the reaction H2O2* → OOH* + H* on Rh(111) precovered with 9.9 CO per nm², 1.01 nm² cell by RPBE//rev-vdW-DF2 (remark: the clean surface's value is doubtful) -> energy of the transition state less that on the clean surface, both relative to the gas 0.95 eV
an adlayer of acac on Al-terminated Ni2Al3(10-11), 1.21 nm² cell, acac: acetylacetonate by r2SCAN+rVV10//rev-vdW-DF2 (remark: not checked against measurements; a forced packing, past saturation) -> mean formation energy per adsorbate (4.1 per nm², against CH4(g), H2O(g) and H2(g)) 3.73 eV
ordered Ga0.75Al0.25P (space group P-43m, #215), Mg on the Ga site, ordered phase of the alloy by r2SCAN with HSE06 band edges (remark: this method missed its lab check) -> highest stable charge 0.00 e, lowest stable charge -1 e
non-crystalline In–Ga–Zn oxide with [In]:[Ga]:[Zn] = 2:1:1, O atom (neighbours Ga at 1.89 Å (which has 4 O), In at 2.14 Å (5 O), In at 2.15 Å (5 O); 2.33 Å from the defect) at an O vacancy with one H 3.7 Å away (charge -1; as H on metal; the missing O was bonded to 1 In, 1 Ga and 1 Zn; the metals nearest to the vacant site are In at 2.2 Å, In at 2.6 Å, Ga at 3.3 Å, Zn at 3.6 Å and Ga at 3.8 Å) by LAK ΔSCF on r2SCAN geometries (remark: not checked against measurements; a learned potential made the glass; it may ionize in a larger cell; metals trap two of the electrons, and in HSE06 such forms are almost never as stable as charge +1; includes a lasting rearrangement of the glass; without the cell's charged background, about 0.2 eV higher per unit of positive charge) -> core-level O 1s binding-energy shift (relative to its element's mean in the defect-free film) 0.25 eV
single SiSe sheet adopting the SnS crystal structure, nonpolar reference, fully relaxed by DFT (r2SCAN) (remark: not checked against measurements; the gap closes away from the polar form, so it's sensitive to the k-mesh; the gap closes, so it's sensitive to the k-mesh) -> energy relative to the polar form 313.03 meV per 4-atom cell
P diffusion along the (11-23)[1-100] symmetric tilt grain boundary in hcp Ru by RPBE (remark: the same calculation in r2SCAN missed its lab check) -> activation energy including any defect formation (along [1-100]) 0.87 eV, activation energy including any defect formation (along [11-2-2]) 1.74 eV, activation energy in the easiest direction minus the bulk's -2.49 eV, activation energy in the easiest direction minus the bulk's, plus the segregation energy -4.09 eV
fluorinated m-HfO2(-111) (18.3 F/nm²), recoil ejection of HfF from the surface, kick 25° from the outward normal at a random open azimuth to the group HfF as a whole, which has 3 Hf-O and 4 Hf-F bonds to the surface and whose Hf lies 1.78 Å below the highest atom, 1.31 nm² cell at 0 K, one trajectory after a recoil of 13.0 eV, the departing fragment being the kicked atoms with any ligands that hung on them, less any that have broken away by r2SCAN molecular dynamics (remark: may be off, as the trajectory didn't conserve energy well) -> kinetic energy of the departing fragment along the normal (at 18.22 fs) 9.28 eV, kinetic energy of the departing fragment along the normal (at 35.48 fs) 7.49 eV, kinetic energy of the departing fragment along the normal (at 53.48 fs) 6.08 eV, kinetic energy of the departing fragment along the normal (at 74.48 fs) 4.59 eV, kinetic energy of the departing fragment along the normal (at 101.36 fs) 2.48 eV, kinetic energy of the departing fragment along the normal (at 140.9 fs) 1.55 eV
AlN(0001), with OH on three in four of the top Al atoms and H2O on the rest, N atom (in NH4, which has no bond to the surface; bonded to 4 H; donating 3 H bonds to O) of reacted NH3 (turned into NH4 (with H from the slab, with no bond to the surface)), coverage 1.00 per nm² by r2SCAN+rVV10 (remark: the slab has an unscreened polarization field; the surface is metastable, as it has a lower form; other products may be lower) -> shortest bond length N-H 1.01 Å, longest bond length N-H 1.08 Å, shortest hydrogen-bond length from H to its acceptor (donated to O) 1.51 Å, height above the adsorbate-free surface's top heavy atom 1.7 Å
zinc-blende silicon carbide, defect pair of B on the Si site and B on the Si site, 3C polytype, charge -1, Cs symmetry, local vibrational mode: the 2nd highest of 4, mostly of atoms other than the defect's B and B, in a phonon gap by DFT (r2SCAN) (remark: its lab check passed, but had no case like this) -> isotope shift of the harmonic wavenumber (¹⁰B in place of ¹¹B at both of the defect's B) 1.9 cm-1, isotope shift of the harmonic wavenumber (¹³C in place of ¹²C at a C 1.67 Å from the defect's B) -17.4 cm-1
non-polar orthorhombic (Pbcn) Hf0.5Zr0.5O2 with Ti on 12.5% of the cation sites, clamped to the polar phase's (001) plane at 0% biaxial strain, in its own lowest orientation, one quasi-random Hf14Zr14Ti4O64 cell by r2SCAN+rVV10 -> mean Bader charge of Ti 2.38 e, mean Bader charge of Hf 2.74 e, mean Bader charge of Zr 2.71 e, mean Bader charge of O -1.34 e
bare Ag(111) surface, ordered monolayer of the amine C12H27N (R-NH2 → RNH2*, R = dodecyl), surface density 3.97 molecules per nm², 2 in each cell by rev-vdW-DF2 (remark: this kind of calculation missed its lab check) -> monolayer thickness (from the uncoated surface's top atom to the molecules', not counting H) 12.6 Å
bare β-Si3N4(0001), Al atom (in C4H10AlO; bonded to O and C, and to 3 N of the surface) of the adsorbed product of the step AlMe2(OiPr) → AlMe(OiPr)* + Me*, coverage 0.67 per nm² by r2SCAN ΔSCF on r2SCAN+rVV10 geometries (remark: not checked against measurements; the surface is metastable, as it has a lower form; the product may have lower forms) -> core-level Al 2p3/2 binding-energy shift (relative to Al bonded to O and 2 C in gaseous AlMe2(OiPr)) 0.47 eV, initial-state part of the Al 2p3/2 shift (relative to Al bonded to O and 2 C in gaseous AlMe2(OiPr)) 2.03 eV, final-state (screening) part of the Al 2p3/2 shift (relative to Al bonded to O and 2 C in gaseous AlMe2(OiPr)) -1.56 eV
interstitial hydrogen close to the interface of a-SiO2 on 1L MoS2, 0.4 Å into the monolayer MoS2 from interface 2, bonded to 1 O at charge +1, bonded to 1 S at charge -1, Fermi level at the VBM of monolayer MoS2, against H2 molecules by HISS (remark: one site in one model; not checked against measurements) -> formation energy (charge +1) -0.70 eV, formation energy (charge 0) 1.37 eV, formation energy (charge -1) 3.37 eV
zircon (ZrSiO4), defect pair of Al on the Si site and Al on the Si site, charge -1, spin 1/2, about Cs symmetry, nucleus: Si with 4 O at 1.62 to 1.63 Å, 3.55 Å from the atom with the most spin, mean of 2 alike by r2SCAN on HSE06 geometries (remark: this charge is never the stable one; the isotropic part lacks core polarization) -> isotropic ²⁹Si hyperfine coupling a 1.59 MHz, axial ²⁹Si hyperfine coupling b (A∥ = a + 2b) -0.23 MHz
zinc-blende boron nitride, defect pair of Be on the B site and C on the B site, defect charge 0, Cs point symmetry by RPBE at r2SCAN's lattice -> mean distance from C to 4 N neighbours (for the defect's C) 1.504 Å, mean distance from Be to 4 N neighbours (for the defect's Be) 1.649 Å
non-crystalline In–Ga–Zn oxide with [In]:[Ga]:[Zn] = 4:1:1, In atom (bonded to 6 O; 3.49 Å from the defect) at interstitial H (charge -1; as H on metal; nearest metals In at 1.8 Å, In at 3.1 Å, In at 3.4 Å, In at 3.5 Å and In at 3.5 Å) by DFT (r2SCAN) (remark: not checked against measurements; a learned potential made the glass; usually not the lowest form at this charge; without the cell's charged background, about 0.2 eV higher per unit of positive charge; with the core hole its sign may differ) -> initial-state In 1s binding-energy shift (relative to its element's mean in the defect-free film) -0.09 eV, initial-state In 1s binding-energy shift (relative to the same atom without the defect) -0.03 eV
a 3-atom Nb cluster on Mo(110), with half a layer of O in threefold hollows (2×1), lowest form found, including any reaction with the surface by DFT (PBEsol) (remark: the same calculation in r2SCAN+rVV10 missed its lab check; it reacts with the surface, and a lower structure may well be missing) -> binding energy per atom against isolated adatoms (positive if bound) 1.19 eV, energy per atom relative to the bulk metal 0.04 eV
diamond-cubic germanium, defect pair of a substitutional Al dopant and a F interstitial defect, lowest-energy configuration for each charge state by DD-r2SCAN -> lowest principal value of the elastic dipole (positive if it expands the crystal) (charge 0) 5.4 eV, middle principal value of the elastic dipole (positive if it expands the crystal) (charge 0) 5.5 eV, highest principal value of the elastic dipole (positive if it expands the crystal) (charge 0) 13.9 eV
bare Al(111), ordered monolayer of the amine C8H19N (R-NH2 → RNH2*, R = octyl), 4.84 molecules per nm², 1 per cell by rev-vdW-DF2 (remark: not checked against measurements; a thicker slab binds a little more weakly) -> reaction energy per molecule (from the uncoated surface and the gas, negative if favourable) -1.21 eV, reaction energy per area (from the uncoated surface and the gas, negative if favourable) -5.8 eV/nm²
amorphous In-Zn oxide (In:Zn = 2:1), O atom (bonded to 3 In; 2.91 Å from the defect) at an O vacancy with one H 4.4 Å away (charge -1; as H on metal; the missing O was bonded to 2 In and 2 Zn; the metals nearest to the vacant site are In at 1.8 Å, In at 2.0 Å, Zn at 2.2 Å, Zn at 3.2 Å and In at 3.5 Å) by DFT (r2SCAN) (remark: not checked against measurements; a learned potential made the glass; the structure isn't a minimum in HSE06; it may ionize in a larger cell; metals trap two of the electrons, and in HSE06 such forms are almost never as stable as charge +1; without the cell's charged background, about 0.2 eV higher per unit of positive charge; with the core hole its sign may differ) -> initial-state O 1s binding-energy shift (relative to its element's mean in the defect-free film) -0.25 eV, initial-state O 1s binding-energy shift (relative to the same atom without the defect) -0.01 eV
the gas-phase dissociative ionization e⁻ + MoFCl5 → MoFCl4 + Cl⁺ + 2 e⁻ by CCSD(T)//ωB97X-D3(BJ) (remark: not checked against measurements; some of this molecule's thresholds have a large triples correction) -> thermochemical threshold energy at 0 K 14.23 eV
C (space group Fd-3m), Sn on C's site next to interstitial C, in its lowest form at each charge by DFT (r2SCAN) (remark: depends on the cell's size; the spin is unsure) -> transition level above valence band (0/-1) 2.60 eV, pressure coefficient of the transition level's height above the valence band (0/-1) 2 meV/GPa, pressure coefficient of the transition level's depth below the conduction band (0/-1) 3 meV/GPa
triniobium aluminide (Nb3Al) (space group Pm-3n, #223), randomly placed Nb vacancies, c = 6.2/100 per lattice site, or 8% relative to Nb sites only by r2SCAN on PBEsol geometries -> density of states at the Fermi level 1.0 states/(eV atom)
non-crystalline In–Ga–Zn oxide with [In]:[Ga]:[Zn] = 5:1:3, Ga atom (bonded to 4 O at 1.82 to 1.88 Å), melt-quench model no. 5, without defects by HSE06 on r2SCAN geometries (remark: such values missed their lab check; a learned potential made the glass) -> quadrupole coupling C_Q of ⁷¹Ga -9.6 MHz
fluorinated wurtzite ZnO(10-10), with 11.9 F per nm², surface Zn atom (bonded to 2 F and 2 O, and to F of the adsorbate; 1.3 Å below the adsorbate-free surface's top heavy atom) beside reacted XeF2 (split into FXe (on O) and F (on Zn)), coverage 0.75 per nm² by r2SCAN ΔSCF on r2SCAN+rVV10 geometries (remark: its lab check passed, but had no case like this; the surface is metastable, as it has a lower form; its calibration, in a metal, may not carry over; other products may be lower) -> core-level Zn 2p3/2 binding energy (from the vacuum level of the adsorbate-free surface, calibrated to one measured line) 1028.58 eV
ordered Mg0.5Zn0.5Se (space group P-4m2, #115), Pd interstitial defect, ordered phase of the alloy by hybrid DFT (HSE06) (remark: a lower state may be missing; a further charge may be stable; this method missed its lab check) -> lowest stable charge 0.00 e
rutile titanium dioxide (space group P42/mnm, #136), Fe on the Ti site, charge -1, spin 5/2, about D2h symmetry, nucleus: Fe with 6 O at 2.00 to 2.02 Å, part of the defect and with the most spin by r2SCAN on HSE06 geometries (remark: transition-metal guests' couplings missed their lab check; the orbital term is left out, and may be large) -> isotropic ⁵⁷Fe hyperfine coupling a -16.5 MHz, axial ⁵⁷Fe hyperfine coupling b (A∥ = a + 2b) -0.08 MHz
non-crystalline In–Ga–Zn oxide with [In]:[Ga]:[Zn] = 1:3:2, Ga atom (bonded to 4 O; 3.17 Å from the defect) at interstitial H (charge +1; as a hydroxyl; nearest metals Ga at 2.4 Å, In at 2.6 Å, Ga at 2.7 Å, Zn at 2.9 Å and Ga at 3.2 Å) by DFT (r2SCAN) (remark: such values missed their lab check; a learned potential made the glass; the sign means little, as η is near 1) -> quadrupole coupling C_Q of ⁷¹Ga -14.8 MHz, field-gradient asymmetry η 0.92
GaF3 (01-12) facet at its site of sixfold coordination, ligand transfer F* + Hacac → acac* + HF, which hands acac to a top Ga atom (originally bonded to 6 F), surface area of 2.01 nm² per cell by r2SCAN+rVV10 (remark: not checked against measurements) -> adsorption energy before reaction (negative if bound) -2.27 eV, reaction energy (from the separated reactants to the separated products) -1.23 eV
clean MgO(100), F atom (bonded to Cl, and to Mg of the surface; one of 2 alike) of intact adsorbed ClF3, adsorbate coverage of 0.71 per nm² by r2SCAN on r2SCAN+rVV10 geometries (remark: at best metastable, as a reacted form is lower) -> Bader charge of F (ground state) -0.56 e
a 2-atom Co cluster on α-cristobalite SiO2(101) with 4.9 Si-H per nm², lowest form found, unreacted with the surface by DFT (PBEsol) (remark: the same calculation in r2SCAN+rVV10 missed its lab check; rests on an intact structure that is metastable against reacting with the surface; a cluster reacted with the surface in this method; the flat form may be barely stable, or a saddle) -> binding energy per atom against isolated adatoms (positive if bound) 1.73 eV, energy to detach one atom as an isolated adatom 3.46 eV, energy per atom relative to the bulk metal 3.67 eV, binding energy per atom against free atoms (positive if bound) 2.15 eV
CHCHCH* fragmentation step giving C2H2* + CH* on a CoSi2(110) slab with an Co/Si mixed termination by harmonic transition-state theory on optB88-vdW//rev-vdW-DF2 (remark: the same calculation in rev-vdW-DF2 missed its lab check on barriers; the barrier may be too low, as DFT didn't follow the whole path; a much lower path may exist) -> log10 of the forward rate constant in s⁻¹ (200 °C) -8.8, log10 of the forward rate constant in s⁻¹ (300 °C) -4.9, log10 of the forward rate constant in s⁻¹ (400 °C) -2.1, log10 of the backward rate constant in s⁻¹ (300 °C, per site at unit coverages) 1.5